formula, system, functional, remark, energy of the crystal that it was cut from relative to the bulk monoclinic (P21/c) phase [meV per cation]
"freestanding ZrO2 membrane with (101) faces and 8 cation layers, derived from the polar oIII polymorph (Pca2_1)", "c-axis polarization, substitution of 2 F for one O on both sides of the slab (3 per side, cell area 37 Å²)", r2SCAN+rVV10, not checked against measurements, 34.8